Calculated properties

PBEsol on HSE06 geometries predicts that the mean line of the regular Ge atoms inside the amorphous GeO2 in a stack of N-incorporated GeO2 on Ge(001) (remark: one small model of the interface) has a standard deviation over atoms of the initial-state Ge 2p shift of 0.13 eV.